r²SCAN ΔSCF on r²SCAN+rVV10 geometries run on fluorinated monoclinic HfO2(-111), with 18.3 F per nm², surface Hf atom (bonded to 4 F and 4 O; 2.2 Å below the adsorbate-free surface's top heavy atom) beside intact adsorbed NH3, coverage 0.76 per nm² (remark: its lab check passed, but had no case like this; the surface is metastable, as it has a lower form; a bond of the surface opens; less sure for a transition metal in a compound) finished: ΔBE(Hf 4f7/2) vs. the substrate peak = 1.08 eV, initial-state contribution to the Hf 4f7/2 core-level shift relative to the substrate peak = 0.74 eV, Hf 4f7/2 final-state shift vs. the substrate line = 0.34 eV